Within DFT-r2SCAN, Mg16O15 [Pmmm] is found to have a G of 60 GPa and an elastic modulus of 143 GPa.